formula & symmetry & theory & net magnetic moment μ [μ_B/atom] \\
\hline
hexagonal Sc$_{2}$MgB$_{6}$ & P6/mmm, No. 191 & DFT-r2SCAN & 0.00 \\